r2SCAN meta-GGA gives an In atom (with a share of the trapped electrons; neighbours O at 2.11, 2.12, 2.25 and 2.44 Å; nearest metal Ga at 2.67 Å; 4.56 Å from the defect) at interstitial H (charge -1; as a hydroxyl; nearest metals Zn at 2.5 Å, Zn at 2.6 Å, Zn at 2.6 Å, Zn at 2.6 Å and In at 2.7 Å) in amorphous mixed oxide of indium, gallium and zinc in the atomic proportions 1:1:2 (remark: a learned potential made the glass; it may ionize in a larger cell; metals trap two of the electrons, and in HSE06 such forms are almost never as stable as charge +1; includes a lasting rearrangement of the glass) a s-electron gain inside the atomic sphere vs. the same atom with no defect of 0.07.

r2SCAN meta-GGA predicts that a Ga atom (with a share of the trapped electrons; neighbours O at 1.88, 1.92 and 1.93 Å; nearest metal Zn at 2.51 Å; 1.66 Å from the defect) at an O vacancy holding one H (charge -1; as H on metal; the missing O was bonded to 1 In, 1 Ga and 2 Zn; nearest metals Zn at 1.5 Å, Ga at 1.7 Å, Zn at 2.0 Å, In at 2.6 Å and Ga at 3.5 Å) in amorphous mixed oxide of indium, gallium and zinc in the atomic proportions 1:3:6 (remark: a learned potential made the glass; metals trap two of the electrons, and in HSE06 such forms are almost never as stable as charge +1) has a s-electron gain inside the atomic sphere vs. the same atom with no defect of 0.09.

r2SCAN meta-GGA gives an In atom (with a share of the trapped electrons; neighbours O at 2.16, 2.26, 2.26 and 2.37 Å; H at 2.21 Å; nearest metal In at 2.77 Å; 1.86 Å from the defect) at an O vacancy holding one H (charge -1; as H on metal; the missing O was bonded to 4 In; nearest metals In at 1.9 Å, In at 2.0 Å, In at 2.3 Å, In at 2.9 Å and Zn at 3.7 Å) in amorphous In-Zn oxide (In:Zn = 5:1) (remark: a learned potential made the glass; it may ionize in a larger cell; metals trap two of the electrons, and in HSE06 such forms are almost never as stable as charge +1) a s-electron gain inside the atomic sphere vs. the same atom with no defect of 0.12.

r2SCAN meta-GGA gives an In atom (with a share of the trapped electrons; neighbours O at 2.09, 2.10 and 2.11 Å; nearest metal In at 2.74 Å; 1.82 Å from the defect) at an O vacancy (charge 0; the missing O was bonded to 3 In and 1 Zn; nearest metals In at 1.8 Å, In at 2.1 Å, Zn at 2.4 Å, In at 2.4 Å and Ga at 2.9 Å) in amorphous mixed oxide of indium, gallium and zinc in the atomic proportions 3:1:1 (remark: a learned potential made the glass) a s-electron gain inside the atomic sphere vs. the same atom with no defect of 0.14.

r2SCAN meta-GGA gives a Ga atom (with a share of the trapped electrons; neighbours O at 1.91, 2.03, 2.05 and 2.19 Å; nearest metal Ga at 2.51 Å; 1.6 Å from the defect) at an O vacancy (charge 0; the missing O was bonded to 3 Ga; nearest metals Ga at 1.6 Å, Ga at 1.6 Å, Ga at 2.7 Å, Ga at 3.1 Å and Ga at 3.6 Å) in Ga2O3 with an amorphous structure (remark: a learned potential made the glass) a s-electron gain inside the atomic sphere vs. the same atom with no defect of 0.12.

r2SCAN meta-GGA gives a Zn atom (with a share of the trapped electrons; neighbours O at 1.96, 2.03 and 2.24 Å; nearest metal Zn at 2.52 Å; 1.94 Å from the defect) at an O vacancy holding one H (charge -1; as H on metal; the missing O was bonded to 1 In and 3 Zn; nearest metals Zn at 1.7 Å, Zn at 1.9 Å, In at 2.1 Å, Zn at 2.6 Å and Zn at 2.9 Å) in amorphous InZnO_x (In/Zn = 1/5) (remark: a learned potential made the glass; it may ionize in a larger cell; metals trap two of the electrons, and in HSE06 such forms are almost never as stable as charge +1) a s-electron gain inside the atomic sphere vs. the same atom with no defect of 0.12.

r2SCAN meta-GGA predicts that a Ga atom (with a share of the trapped electrons; neighbours O at 1.90, 1.90, 2.08 and 2.12 Å; nearest metal Zn at 2.85 Å; 1.8 Å from the defect) at an O vacancy (charge 0; the missing O was bonded to 1 Ga and 3 Zn; nearest metals Zn at 1.6 Å, Zn at 1.7 Å, Ga at 1.8 Å, Zn at 2.3 Å and Zn at 3.5 Å) in amorphous GaZnO_x (Ga/Zn = 1/2) (remark: a learned potential made the glass) has a s-electron gain inside the atomic sphere vs. the same atom with no defect of 0.05.

r2SCAN meta-GGA gives an In atom (with a share of the trapped electrons; neighbours O at 2.14, 2.20, 2.23 and 2.23 Å; nearest metal Zn at 2.58 Å; 1.97 Å from the defect) at an O vacancy with one H 3.0 Å away (charge -1; as H on metal; the missing O was bonded to 1 In, 1 Ga and 1 Zn; the metals nearest to the vacant site are Zn at 1.6 Å, In at 2.0 Å, Ga at 2.5 Å, Zn at 3.1 Å and Zn at 3.5 Å) in a-InGaZnO4 obtained at a quenching rate of 270 K ps⁻¹ (remark: a learned potential made the glass; it may ionize in a larger cell; metals trap two of the electrons, and in HSE06 such forms are almost never as stable as charge +1; includes a lasting rearrangement of the glass) a s-electron gain inside the atomic sphere vs. the same atom with no defect of 0.10.

r2SCAN meta-GGA gives a Zn atom (with a share of the trapped electrons; neighbours O at 1.94, 1.96 and 2.25 Å; nearest metal Zn at 2.42 Å; 1.64 Å from the defect) at an O vacancy (charge 0; the missing O was bonded to 2 Ga and 2 Zn; nearest metals Zn at 1.6 Å, Zn at 1.6 Å, Ga at 1.9 Å, Ga at 2.5 Å and Ga at 3.5 Å) in amorphous GaZnO_x (Ga/Zn = 2/1) (remark: a learned potential made the glass) a s-electron gain inside the atomic sphere vs. the same atom with no defect of 0.05.

r2SCAN meta-GGA gives an In atom (with a share of the trapped electrons; neighbours O at 2.19 and 2.26 Å; nearest metal Zn at 2.93 Å; 2.32 Å from the defect) at an O vacancy holding one H (charge -1; as H on metal; the missing O was bonded to 1 In and 2 Zn; nearest metals Zn at 1.7 Å, Zn at 1.9 Å, In at 2.3 Å, Ga at 3.3 Å and Ga at 3.7 Å) in amorphous mixed oxide of indium, gallium and zinc in the atomic proportions 1:2:1 (remark: a learned potential made the glass; metals trap two of the electrons, and in HSE06 such forms are almost never as stable as charge +1) a s-electron gain inside the atomic sphere vs. the same atom with no defect of 0.39.